r2SCAN+rVV10, with independent particles predicts that Sb2TeI (R-3m) has a thin-film extinction coefficient (k) at λ = 193 nm of 1.31 and a refractive index n of the film at 193 nm of 0.91. rev-vdW-DF2 predicts that disulfur dinitride (S2N2) (P2_1/c) has a computed E_gap of 2.59 eV. r²SCAN predicts that Rb2SiAs2 (Ibam) has a lattice thermal conductivity along the a axis at 300 K from the Boltzmann transport equation with r2SCAN of 0.81 W m⁻¹ K⁻¹, a b-axis lattice thermal conductivity at 300 K from the Boltzmann transport equation with r2SCAN of 0.67 W m⁻¹ K⁻¹, a r2SCAN BTE lattice thermal conductivity along c at 300 K of 2.47 W m⁻¹ K⁻¹, a Λ at κ_cum/κ_L = 0.5 (r2SCAN phonon BTE, 300 K) of 16.5 nm, an isotope-pure κ_ph at T = 300 K, averaged over directions (BTE, r2SCAN) of 1.33 W m⁻¹ K⁻¹ and a four-phonon contribution to the total scattering rate of heat-carrying phonons at 300 K (BTE, r2SCAN) of 10.1 %. Boltzmann equation in r2SCAN, with Mg's mass set to 60 predicts that Mg3Se2S (Cc) (temperature: 300, mass of: Mg, mass: 60.0) has a directionally averaged κ_L at 300 K from the r2SCAN phonon BTE with one element's mass altered of 11.08 W m⁻¹ K⁻¹, a largest eigenvalue of κ_lat (r2SCAN, phonon BTE, T = 300 K, one element's mass altered) of 12.01 W m⁻¹ K⁻¹, a lattice thermal conductivity along the least conductive direction at 300 K (BTE, r2SCAN, one element's atomic mass modified) of 10.32 W m⁻¹ K⁻¹, a lattice thermal conductivity anisotropy κ_max/κ_min at 300 K with one element's mass changed (BTE, r2SCAN) of 1.16, a r2SCAN BTE isotope-pure κ_ph at T = 300 K, averaged over directions, with one element assigned a different mass of 11.57 W m⁻¹ K⁻¹ and an average phonon linewidth-to-frequency ratio at 300 K from the r2SCAN Boltzmann transport equation with the mass of one element modified of 0.93 %.